First-principles data

Compound, Symmetry, Case, Method, Result
GeS2, -, sheet, DFT (LDA), conduction band minimum below the vacuum level 4.29 eV
MgCdZn2O4, Pm, "neutral O interstitial, 32-atom cell, from the pure elements", DFT-r2SCAN, formation energy 1.29 eV